Computed values

Crystal & Space group & Theory & Result \\
\hline
AgH4MoNS4 & No. 82 & DFT (r2SCAN) & r2SCAN-calculated gap in the absence of spin-orbit effects 1.44 eV \\
AsLi3MnO6 & No. 5 & r2SCAN+U & minimum As–O interatomic distance 1.83 angstrom; minimum Mn–O interatomic distance 1.89 angstrom; minimum Li–O interatomic distance 1.97 angstrom \\
BaFePr2S5 & No. 140 & DFT (r2SCAN) & Pugh's ratio B/G 1.75; longitudinal speed of sound 4.82 km/s; speed of sound (transverse waves) 2.75 km/s; mean acoustic wave velocity 3.05 km/s; Debye temp. 316 K; minimum lattice thermal conductivity κ_min 0.70 W/m-K \\
Cu2S4Tl2Zr & No. 12 & DFT (r2SCAN) & b-axis hole mass mh,b 0.48 m₀; a-axis hole mass mh,a 1.6 m₀; hole effective mass perpendicular to the ab plane 50 m₀ \\